Simulation summary

the reaction CH3CH* → CH3C* + H* on Al-terminated Al3Ti(110) by harmonic transition-state theory on r²SCAN+rVV10//rev-vdW-DF2 (remark: the same calculation in rev-vdW-DF2 missed its lab check on barriers) → log10 of the forward rate constant in s⁻¹ (200 °C) 8.7, log10 of the forward rate constant in s⁻¹ (300 °C) 9.5, log10 of the forward rate constant in s⁻¹ (400 °C) 10.1, log10 of the backward rate constant in s⁻¹ (300 °C, per site at unit coverages) 10.8
the reaction CH3NH* → CH3* + NH* on Si-terminated Mo3Si(110) by harmonic transition-state theory on RPBE//rev-vdW-DF2 → log10 of the forward rate constant in s⁻¹ (200 °C) -8.1, log10 of the forward rate constant in s⁻¹ (300 °C) -4.5, log10 of the forward rate constant in s⁻¹ (400 °C) -1.9, log10 of the backward rate constant in s⁻¹ (300 °C, per site at unit coverages) -7.7
CH$_{3}$C(a) → CH$_{3}$(a) + C(a) on the cobalt (0001) surface by harmonic transition-state theory on RPBE//rev-vdW-DF2 → log10 of the forward rate constant in s⁻¹ (200 °C) -7.2, log10 of the forward rate constant in s⁻¹ (300 °C) -3.7, log10 of the forward rate constant in s⁻¹ (400 °C) -1.2, log10 of the backward rate constant in s⁻¹ (300 °C, per site at unit coverages) 5.7
reaction Ru(Me-amd)(CO)2* → Ru(Me-amd)(CO)* + CO* on Ru(10-11), Me-amd: N,N'-dimethylacetamidinate by harmonic transition-state theory on optB88-vdW//rev-vdW-DF2 (remark: the same calculation in rev-vdW-DF2 missed its lab check on barriers) → log10 of the forward rate constant in s⁻¹ (200 °C) 9.8, log10 of the forward rate constant in s⁻¹ (300 °C) 10.4, log10 of the forward rate constant in s⁻¹ (400 °C) 10.9
elementary step CH$_{3}$C(O)CC(CH$_{3}$)O* + * → CH$_{3}$CCC(CH$_{3}$)O* + O* on Mo(110) by harmonic transition-state theory on rev-vdW-DF2 (remark: this method missed its lab check on barriers) → log10 of the forward rate constant in s⁻¹ (200 °C) 9.8, log10 of the forward rate constant in s⁻¹ (300 °C) 10.3, log10 of the forward rate constant in s⁻¹ (400 °C) 10.7, log10 of the backward rate constant in s⁻¹ (300 °C, per site at unit coverages) -4.9
Al(CH$_{3}$CH(CH$_{2}$)CH$_{3}$)F* → Al(CH$_{3}$CH(CH$_{2}$)CH$_{3}$)* + F* on the Al/Rh-terminated RhAl(110) surface by harmonic transition-state theory on rev-vdW-DF2 (remark: this method missed its lab check on barriers) → log10 of the forward rate constant in s⁻¹ (200 °C) 5.0, log10 of the forward rate constant in s⁻¹ (300 °C) 6.5, log10 of the forward rate constant in s⁻¹ (400 °C) 7.5, log10 of the backward rate constant in s⁻¹ (300 °C, per site at unit coverages) 11.6
the reaction Ti(N(CH3)2)2Cl2* + Al(CH3)2Cl* → Ti(N(CH3)2)2Cl* + Al(CH3)2Cl2* on Al-terminated γ-TiAl(110) by harmonic transition-state theory on rev-vdW-DF2 (remark: this method missed its lab check on barriers; close to its periodic image, so may depend on the cell's size; further bonds break past the saddle) → log10 of the forward rate constant in s⁻¹ (200 °C, per site at unit coverages) 3.4, log10 of the forward rate constant in s⁻¹ (300 °C, per site at unit coverages) 5.0, log10 of the forward rate constant in s⁻¹ (400 °C, per site at unit coverages) 6.2, log10 of the backward rate constant in s⁻¹ (300 °C, per site at unit coverages) 4.8
the reaction Ta(NH2)F4* → Ta(HF)(NH)F3* on N-terminated ε-TaN(10-11) by harmonic transition-state theory on r²SCAN+rVV10//rev-vdW-DF2 (remark: the same calculation in rev-vdW-DF2 missed its lab check on barriers) → log10 of the forward rate constant in s⁻¹ (200 °C) -3.4, log10 of the forward rate constant in s⁻¹ (300 °C) -0.4, log10 of the forward rate constant in s⁻¹ (400 °C) 1.7, log10 of the backward rate constant in s⁻¹ (300 °C) 6.4
reaction AlH(N(CH3)2)* → Al(N(CH3)2)* + H* on Al-terminated RuAl(100) by harmonic transition-state theory on r²SCAN+rVV10//rev-vdW-DF2 (remark: the same calculation in rev-vdW-DF2 missed its lab check on barriers) → log10 of the forward rate constant in s⁻¹ (200 °C) 0.9, log10 of the forward rate constant in s⁻¹ (300 °C) 3.1, log10 of the forward rate constant in s⁻¹ (400 °C) 4.6, log10 of the backward rate constant in s⁻¹ (300 °C, per site at unit coverages) 9.6
reaction Ti(N(CH3)2)(NH2)(Cp)* → Ti(N(CH3)2)(Cp)* + NH2* on N/Ti-terminated TiN(100) by harmonic transition-state theory on r²SCAN+rVV10//rev-vdW-DF2 (remark: the same calculation in rev-vdW-DF2 missed its lab check on barriers) → log10 of the forward rate constant in s⁻¹ (200 °C) -0.6, log10 of the forward rate constant in s⁻¹ (300 °C) 1.8, log10 of the forward rate constant in s⁻¹ (400 °C) 3.4, log10 of the backward rate constant in s⁻¹ (300 °C, per site at unit coverages) 9.6
reaction Rh(acac)(cod)* → Rh(CH3C(O)CHC(CH2)O)(cod)* + H* on Rh(211), acac: acetylacetonate, cod: 1,5-cyclooctadiene by harmonic transition-state theory on optB88-vdW//rev-vdW-DF2 (remark: the same calculation in rev-vdW-DF2 missed its lab check on barriers) → log10 of the forward rate constant in s⁻¹ (200 °C) 7.5, log10 of the forward rate constant in s⁻¹ (300 °C) 8.4, log10 of the forward rate constant in s⁻¹ (400 °C) 9.0, log10 of the backward rate constant in s⁻¹ (300 °C, per site at unit coverages) -0.8, log10 of the reaction probability per collision from the gas (300 °C) 0.0
CH$_{2}$NCH(ads) → CHNCH(ads) + H(ads) on Si-terminated tetragonal MoSi$_{2}$(112) by harmonic transition-state theory on RPBE//rev-vdW-DF2 (remark: the surface itself rearranges; the barrier may be too low, as DFT didn't follow the whole path) → log10 of the forward rate constant in s⁻¹ (200 °C) -2.0, log10 of the forward rate constant in s⁻¹ (300 °C) 0.7, log10 of the forward rate constant in s⁻¹ (400 °C) 2.5, log10 of the backward rate constant in s⁻¹ (300 °C, per site at unit coverages) 4.0